With MACE-MPA-0 (machine-learned potential), we obtain for Ga₁₂P₆BiSb₄As (Cm) a lowest Γ-point phonon frequency excluding acoustic modes (imaginary reported as negative) of 51.56 1/cm.